Calculated properties

| crystal | space group | case | method | remark | γ_surf [J m-2] |
|---|---|---|---|---|---|
| Al1 Ga3 Ir4(001) surface | No. 123 | - | r²SCAN | - | 1.44 |
| Ca3Al2Si3O12 garnet(110) surface | - | - | r²SCAN | - | 1.57 |
| Li4 Sb3 Si1(321) surface | No. 229 | - | r²SCAN | perhaps lowered by a distortion | 0.07 |
| D03 Ta3W(110) surface | - | - | r²SCAN | - | 2.79 |
| Al1 As3 Cd1 Si1(10-1) surface | No. 4 | - | r²SCAN | - | 0.57 |
| Ge5 O12 Sn1(11-20) surface | No. 162 | - | r²SCAN | - | 1.31 |
| Ge3 In2 S2 Si1(0001) surface | No. 156 | - | r²SCAN+rVV10 | - | 0.13 |
| As3 Be4 K1(001) surface | No. 123 | - | r²SCAN | - | 0.35 |
| Sr3Ir2O8 | P21/m | (101) surface | r²SCAN | - | 0.64 |
| BaCu2O4 | Fmmm | (012) surface | r²SCAN+rVV10 | - | 0.51 |
| Hf1 O25 Sb1 Ta7 Te1(102) surface | No. 38 | - | r²SCAN | may be polar | 1.04 |
| As3 Au1 Ga1 Li3 Zn1(310) surface | No. 20 | - | r²SCAN | - | 0.50 |
| scheelite-type rubidium pertechnetate(101) surface | - | - | r²SCAN | - | 0.20 |
| Cu3 Rb2 Se3(111) surface | No. 63 | - | r²SCAN+rVV10 | - | 0.33 |
| As3 Sc4 Te1(010) surface | No. 65 | - | r²SCAN | - | 0.62 |
| YPtSe | P4/nmm | (001) surface | r²SCAN+rVV10 | - | 0.48 |